r2SCAN meta-GGA predicts that In7As3Sb4 in R3, rhombohedral has a V/N of 32.2 A^3/atom.
PBEsol+U predicts that wurtz-kesterite SnZnLi2S4 has an electron band mass of 0.37 mₑ.
HSEsol predicts that In2Al2NPAs2 in Amm2, orthorhombic has a theoretical energy band gap of 0.49 eV.
LAK predicts that Al5NbTi6 in P2/m, monoclinic (under 16 GPa) has an average DOS within approximately ±0.4 eV of the Fermi level of 0.661 states/eV per atom.